DFT results

Task: estimate the r2SCAN+rVV10 result for the reaction Hf-N + H2 → Hf-H + H-N of one molecule with one Hf-N bond in amorphous Hf2Si2O5N2 (at one 2.05 Å bond picked for a low product, with the attacked Hf bonded to 3 N and 3 O, and the leaving N to 1 Si and 2 Hf at angles of 116° and 130° to the bond, in the product) (remark: a learned potential made the glass; other bonds change too; the attacked bond doesn't fully break).
Answer: Bader charge on the attacked Hf atom 2.53 e, Bader charge on the leaving N atom -1.82 e, Bader charge q of the attacking H from the incoming molecule -0.56 e and Bader charge on the transferred H atom 0.45 e

Q: What does r2SCAN+rVV10 give for the reaction Hf-O + H2 → Hf-H + H-O of one molecule with one Hf-O bond in non-crystalline HfAl2O5 (reactant state with adjacent molecule, typical Hf–O bond 2.11 Å, attacked Hf with 8 O, leaving O bonded to 2 Al and 1 Hf, angles to the bond 106° and 113°) (remark: a learned potential made the glass; other bonds change too)?
A: The Bader charge on the attacked Hf atom is 2.64 e, the Bader charge on the leaving O atom is -1.55 e, the Bader charge q of the attacking H from the incoming molecule is 0.15 e and the Bader charge on the transferred H atom is -0.16 e.

Task: estimate the r2SCAN+rVV10 result for the reaction Hf-O + NH3 → Hf-NH2 + H-O of one molecule with one Hf-O bond in non-crystalline La2Hf2O7 (at one 2.03 Å bond picked for a low transition state, with the attacked Hf bonded to 6 O, and the leaving O to 1 Hf and 3 La at angles of 87°, 95° and 96° to the bond, in the product) (remark: a learned potential made the glass; other bonds change too; the attacked bond doesn't fully break).
Answer: Bader charge on the attacked Hf atom 2.60 e, Bader charge on the leaving O atom -1.29 e, Bader charge of the nitrogen from the molecule -1.38 e and Bader charge on the transferred H atom 0.57 e

Q: What does r2SCAN+rVV10 give for the reaction Hf-O + H2S → Hf-SH + H-O of one molecule with one Hf-O bond in non-crystalline HfSiO4 (for one 2.06 Å Hf–O linkage taken as typical, its attacked Hf having 6 bonds to O and its outgoing O bridging 3 Hf at 111° and 115° to the linkage, computed at the transition state) (remark: a learned potential made the glass; other bonds change too; the attacked bond doesn't fully break)?
A: The Bader charge on the attacked Hf atom is 2.66 e, the Bader charge on the leaving O atom is -1.29 e, the Bader charge of the sulfur from the molecule is -0.45 e and the Bader charge on the transferred H atom is 0.47 e.